Calculations on the neutral nitrogen self-interstitial in InAl<sub>5</sub>N<sub>3</sub>P<sub>3</sub> in P3m1 (48-atom cell) with r2SCAN-L yield a N(E) within ~0.4 eV of E<sub>F</sub> of 0.125 states/eV per atom.
Calculations on a copper atom occupying a titanium lattice site in CsCl-type TiRu (1 in 16) with r2SCAN+rVV10 yield a N(E) within ~0.4 eV of E<sub>F</sub> of 0.346 states/eV per atom.
With DFT (PBEsol), we obtain for a neutral Te vacancy in Mg2CdTeO6 in R3 (40-atom cell, from the pure elements) a formation enthalpy of 13.2 eV.
With HSE12s, we obtain for a molybdenum atom occupying a titanium lattice site in TiNbSi<sub>2</sub>As<sub>2</sub> in P4mm (1 in 4) a N(E) within ~0.4 eV of E<sub>F</sub> of 0.220 states/eV per atom.
With DFT (LDA), we obtain for the (010) facet of Cs<sub>2</sub>Se in Fdd2 (14.4 Å film) (remark: doubtful: it includes the strain energy of another functional's geometry) a surface energy per unit area of 0.1 J/m2.
Calculations on SrPuO<sub>4</sub> in R-3m with N12 yield a largest atomic spin magnetic moment of 2.618 μB.
With DFT (LDA), we obtain for a 2D form of LiInI<sub>4</sub>O<sub>12</sub> an ionisation energy of 7.3 eV.
Calculations on a neutral lanthanum-on-magnesium antisite defect (next to 2 Cu, 5 La, 4 Mg and 1 Pt) in Mg<sub>4</sub>La<sub>2</sub>PtCu in Amm2 (32-atom cell, from the pure elements) with DFT (PBEsol) yield a formation enthalpy of 0.8 eV.
With SCAN+rVV10, we obtain for TiCoSi in P31m a N(E) within ~0.4 eV of E<sub>F</sub> of 0.618 states/eV per atom.
With DFT (r2SCAN), we obtain for an arsenic atom occupying a tellurium lattice site (site 1 of 2) in Hf<sub>5</sub>S<sub>2</sub>Se<sub>6</sub>Te<sub>2</sub> in P3m1 (1 in 6) (remark: doubtful: it includes the strain energy of another functional's geometry) a substitutional energy of 1.1 eV.
Calculations on a zinc atom occupying a lithium lattice site in CsLiHgSe<sub>2</sub> in I-4m2 (1 in 5) with DFT (PBEsol) yield a calculated maximum bandgap in the neighbourhood of the Fermi energy of 0.804 eV and a calculated energy of the lowest unoccupied state relative to the highest occupied state of 0.000 eV.
With hybrid DFT (HSE06), we obtain for a hafnium atom occupying a zirconium lattice site in Zr<sub>2</sub>Zn<sub>3</sub>Al<sub>3</sub> in Pmmm (1 in 8) a N(E) within ~0.4 eV of E<sub>F</sub> of 0.241 states/eV per atom.